Ti2FeIr2PdTl2 in P-4m2 by GGA-PBEsol → frequency of the lowest Γ-point optical mode (negative values denote imaginary frequencies) 73.78 cm^-1
rhombohedral CsSbTe2 in R3m by GGA-PBEsol → frequency of the lowest Γ-point optical mode (negative values denote imaginary frequencies) 47.01 cm^-1
Cs2PdS2 in Immm by SevenNet-l3i5+D3(BJ) (machine-learned potential) → frequency of the lowest Γ-point optical mode (negative values denote imaginary frequencies) 47.48 cm^-1
CrSn4C5 in P3m1 by PET-OMat-S (machine-learned potential) → frequency of the lowest Γ-point optical mode (negative values denote imaginary frequencies) 58.76 cm^-1
orthorhombic CoPtAgCu in Pmm2 by GGA-PBEsol → frequency of the lowest Γ-point optical mode (negative values denote imaginary frequencies) 71.69 cm^-1
monoclinic Au3Cu7 in C2/m by PET-OMAD-S (machine-learned potential) → frequency of the lowest Γ-point optical mode (negative values denote imaginary frequencies) 65.48 cm^-1
Sc2Hf2Pd9Pt3 in Fmm2 by PET-OMat-S (machine-learned potential) → frequency of the lowest Γ-point optical mode (negative values denote imaginary frequencies) 80.64 cm^-1
tetragonal NbTaGe in I4/mmm by HSE12s → frequency of the lowest Γ-point optical mode (negative values denote imaginary frequencies) 95.32 cm^-1